Simulation summary

At the DD-PBE0 on HSE06 geometries level, Au on Si's site next to Se on Si's site in diamond cubic Si in Fd-3m (charge 0, spin 1/2, about Cs symmetry, nucleus: Au with 3 Si at 2.35 to 2.37 Å and 1 Se at 2.76 Å, part of the defect and with the most spin) (remark: transition-metal guests' couplings missed their lab check; sensitive to the k-mesh; the orbital term is left out, and may be large) shows a ¹⁹⁷Au isotropic hyperfine coupling constant of -33.5 MHz and an axial hyperfine constant b of the ¹⁹⁷Au nucleus (where A∥ = a + 2b) of 19.2 MHz.